Computed values

Q: What does TASK give for oxygen vacancy (V_O) close to the interface between amorphous La2O3 and amorphous SiO2 (4.6 Å from interface 2 in a-SiO2, coordinated by 2 Si) (remark: one site in one model; shallow levels aren't counted; the defect moves or rebonds away from this site)?
A: The stable charge with the Fermi level at the VBM of amorphous La2O3 is 2 e and the stable charge with the Fermi level at the CBM of amorphous La2O3 is -2 e.